compound, symmetry, case, method, remark, result
w-Al₀.₆₇Sc₀.₃₃N with 6.25% Ge and 2.08% compensating vacancies on the cation sublattice, -, "σ = 0, Al₂₈Sc₁₆Ge₃N₄₈ SQS (one configuration), homogeneous P reversal, wurtzite → h-BN-like → inverted wurtzite", DFT-LDA, not checked against measurements, "polarisation switching barrier 64.6 meV per formula unit; reaction energy of polarization switching, E_final − E_initial, without dopant rearrangement -0.9 meV per formula unit; Ps = ΔP/2 along the c axis 107.5 μC/cm2"
amorphous Si3N4 with 4.3 F and 4.3 NH per nm², -, "band of the N-H stretch of weakly hydrogen-bonded NH bonded to two Si (one mode per cell), lateral cell size 1.2 nm²", DFT (PBEsol), "not checked against measurements; one small patch, and a learned potential made the glass; rough, from few k-points", "absolute IR intensity A per cell (E ∥ surface, both directions summed) 110 km/mol"
amorphous Ga2O3, -, "O atom (bonded to 3 Ga; 3.06 Å from the defect) at interstitial H (charge -1; as a hydroxyl; nearest metals Ga at 2.4 Å, Ga at 2.4 Å, Ga at 2.8 Å, Ga at 3.2 Å and Ga at 3.4 Å)", LAK on r²SCAN geometries, "such values missed their lab check; a learned potential made the glass; metals trap two of the electrons, and in HSE06 such forms are almost never as stable as charge +1; includes a lasting rearrangement of the glass", electric quadrupole coupling constant C_Q of the O-17 nucleus 5.93 MHz
"bare, unpassivated NiSi(010) (space group No. 62, Pnma setting, b shortest)", -, "C atom (bonded to 2 H, O and C) of intact adsorbed EtOH, areal coverage of 0.89 per square nanometer", r²SCAN ΔSCF on r²SCAN+rVV10 geometries, "its lab check passed, but had no case like this; the thin slab distorts; the surface is metastable, as it has a lower form", "binding energy of the C 1s photoemission line (zero at the Fermi level, calibrated using one measured line) 287.08 eV"
the reaction CH2C(CH2)O* → CH2C(CH)O* + H* on Pt(111), -, -, rev-vdW-DF2, not checked against measurements, reaction energy with each species adsorbed separately 0.32 eV
ZrSi₂ (zirconium disilicide), #63, "randomly distributed substitutional Zr on Si sites, concentration 4% on the silicon sublattice, 2.9 per 100 sites overall", r²SCAN on PBEsol geometries, many defects may have changed form on relaxing, N(EF) 0.25 states/(eV atom)
two-atom system of uncharged Se and Hf in free space, -, "lowest-energy state found, with respect to the isolated atoms", scalar-relativistic r²SCAN, "not checked against measurements; lacks spin-orbit coupling, which matters here", E_int at R = 1.6 Å 10.23 eV; E_int at R = 1.8 Å 0.247 eV; E_int at R = 2 Å -3.991 eV; E_int at R = 2.2 Å -5.370 eV
a regular Ga-O bond near the interface of Al2O3 on GaN(0001), -, "0.1 Å into the amorphous Al2O3 from interface 1, the Ga face, (0001), of GaN against Al2O3, total charge 0, reaction: Ga-O + H2 → Ga-H + H-O", RPBE, one path at one site in one model; not checked against measurements, "initial-state energy on the reaction path, measured from the bare neutral site and isolated H₂ 1.32 eV; ΔETS vs. neutral site + H₂(g) 2.23 eV; relative energy of the final state (zero: separated neutral site and H₂ gas molecule) 2.11 eV"
"W(NtBu)2(NMe2)2 adsorbed on TiN(111), with a full layer of O in the places of the next N", -, "molecular adsorbate, areal density 0.68 nm⁻²", r²SCAN+rVV10, an idealized termination; a bond of the surface opens, slab deformation energy 1.47 eV; adsorbate deformation energy 0.55 eV; interaction energy between the distorted adsorbate and distorted surface -3.82 eV; change in nonlocal dispersion energy on adsorption -0.79 eV
H_i in a-In-Ga-Zn-O (In:Ga:Zn = 1:1:4), -, "156-atom supercell, sample 1, EF at the CBM, referenced to ½H₂", r2SCAN meta-GGA, a learned potential made the glass; not checked against measurements, "formation energy of the most favorable site in the +1 charge state -1.09 eV; minimum formation energy across sites in the -1 charge state, excluding non-hydride configurations at -1 0.96 eV"
B3 aluminum arsenide, -, "Be substitutional on Al, charge state -1, free-carrier scattering neglected, defect concentration 1 × 10²⁰ cm⁻³, T = 300 K, RTA", r²SCAN + T-matrix and Boltzmann transport, this method missed its lab check on dopants that give free carriers; the defect's scattering is probably a little low, frequency at which the cumulative κL reaches 50% of its total 2.2 THz; phonon mean free path ℓ at which the normalised accumulated κ is 50% 340 nm
wurtzite-type AlN with indium substituted on 8.33% of the cation sites, -, "(0001) film, +1% biaxial strain, one Al₄₄In₄N₄₈ SQS", r²SCAN+rVV10, -, density ρ 3.683 g/cm^3; effective polar phonon frequency perpendicular to c 638 cm-1; c-axis effective polar phonon wavenumber 590 cm-1